Computed values

In5SbAs4 [I4/mmm] | r²SCAN-L | formation energy -0.09 eV/atom
Pt2PbGa2 [P63/mmc, hexagonal] | DFT (LDA) | formation energy -0.48 eV/atom